1. the aqueous conversion of C6H8NO6⁻ (singlet, protonated at amine N and carboxyl O) to C6H8NO6⁻ (singlet, closed by a hydrogen bond from an acidic OH to another of its oxygens, protonated at carboxyl O ×2), ligand, in any protonation state: nitrilotriacetate: ωB97M-V/SMD//B3LYP-D4 with 12 explicit outer waters and a learned potential's vibrations (remark: not checked against measurements; unsure by about 10 kJ/mol) Gibbs energy change under standard-state conditions at 25 °C 26.0 kJ mol⁻¹
2. aqueous conversion of [TiOCl2(OH)(H2O)2]⁻ (distorted octahedral, singlet) to [TiOCl2(OH)(H2O)]⁻ (square pyramidal, singlet), balancing H2O in the liquid state: r²SCAN-D4/SMD//B3LYP-D4 with no outer waters (remark: not checked against measurements) Gibbs energy change under standard-state conditions at 25 °C -3.3 kJ mol⁻¹
3. aqueous conversion of [SbF(OH)2(H2O)] (seesaw, singlet) to [SbF(OH)2(H2O)2] (square pyramidal, singlet), balancing H2O in the liquid state: PBE0-D3(BJ)/SMD//B3LYP-D4 with no outer waters (remark: not checked against measurements) Gibbs energy change under standard-state conditions at 25 °C 11.0 kJ mol⁻¹
4. aqueous conversion of [Fe(C6H4N3)(H2O)5]⁺ (octahedral, quintet, ligand bound by 1 ring N) to [Fe(C6H5N3)(OH)(H2O)4]⁺ (octahedral, quintet, ligand bound by 1 ring N, protonated at ring N), balanced by liquid water; ligand, in any protonation state: benzotriazole: LC-ωPBE-D3(BJ)/SMD//B3LYP-D4 with no outer waters (remark: not checked against measurements) Gibbs energy change under standard-state conditions at 25 °C 14.2 kJ mol⁻¹
5. the aqueous conversion of [Hf(C6H4O2)(OH)3(H2O)]⁻ (distorted octahedral, singlet, ligand bound by 2 phenolic O) to [Hf(C6H4O2)(OH)3]⁻ (trigonal bipyramidal, singlet, ligand bound by 2 phenolic O), balanced by liquid water; ligand, in any protonation state: catecholate: PBE0-D3(BJ)/SMD//B3LYP-D4 with no outer waters (remark: not checked against measurements) Gibbs energy change under standard-state conditions at 25 °C 6.5 kJ mol⁻¹
6. aqueous conversion of [Ce(H2O)8]³⁺ (square antiprismatic, doublet) to [Ce(H2O)7]³⁺ (capped octahedral, doublet), balancing H2O in the liquid state: PBE0-D3(BJ)/SMD//B3LYP-D4 with no outer waters (remark: not checked against measurements) Gibbs energy change under standard-state conditions at 25 °C 6.1 kJ mol⁻¹
7. aqueous conversion of [NbO(OH)(H2O)4]²⁺ (distorted octahedral, singlet) to [NbO(OH)(H2O)5]²⁺ (pentagonal bipyramidal, singlet), balancing H2O in the liquid state: PBE0-D3(BJ)/SMD//B3LYP-D4 with no outer waters (remark: not checked against measurements) Gibbs energy change under standard-state conditions at 25 °C 17.3 kJ mol⁻¹
8. aqueous conversion of [La(HPO4)(H2O)8]⁺ (capped square antiprismatic, singlet, ligand bound by 1 phosphoryl O, protonated at phosphoryl O) to [La(HPO4)(H2O)7]⁺ (tricapped trigonal prismatic, singlet, ligand bound by 2 phosphoryl O, protonated at phosphoryl O), balanced by liquid water; ligand, in any protonation state: phosphate: r²SCAN-D4/SMD//B3LYP-D4 with no outer waters (remark: not checked against measurements) Gibbs energy change under standard-state conditions at 25 °C 0.3 kJ mol⁻¹